Simulation summary

r2SCAN predicts that Na-site Pb (site 1 of 2) in Na2LiIrCl6 (No. 146) (substitution level 1/8) has a net spin moment of the cell of 1 μB and a largest spin moment on one atom of 0.197 μB.